DFT results

Compound, Space group, Case, Method, Result
Hg2SnGeP4, "I-4, No. 82", -, GGA-PBEsol, modulus of rigidity (Hill average) 33.96 GPa; E_VRH 87.76 GPa; single-crystal elastic constant C11 100.8 GPa; single-crystal elastic constant C12 54.74 GPa; single-crystal elastic constant C13 56.08 GPa; single-crystal elastic constant C33 97.66 GPa
CsNCO, "R3m, No. 160", -, HSE06+BSE, ground-state direct-exciton binding energy 2.193 eV; E_opt (first bright exciton) 3.583 eV; n_BSE(589 nm) 1.569
BaY2S2Se2, "Cccm, No. 66", -, r²SCAN, calculated electronic band gap 2.48 eV
copper zirconium telluride (Cu4ZrTe4), "I-42m, No. 121", at the lattice parameters of Cu4TiTe4, PET-OMAD-S (machine-learned potential), lowest zone-centre optic mode frequency (negative when imaginary) 53.32 1/cm
MgAuCu2, I-4m2, -, r²SCAN, ρ 10.05 g cm⁻³; nearest-neighbor distance averaged over all atoms 2.728 angstrom; lattice parameter a 3.858 angstrom; unit cell dimension c 7.730 angstrom; avg. NN distance at the Au site (12 neighbors) 2.730 angstrom
B2NSb, "R3m, No. 160", -, r²SCAN, volume 12.2 Å³ per atom
CsSbS2, "R3m, No. 160", -, PBEsol+D3(BJ), effective mass of electrons 0.22 m_0
lanthanum iron fluoride (LaFeF6), "Fm-3m, No. 225", -, r²SCAN+SOC, total magnetic moment per atom 0.62 μB per atom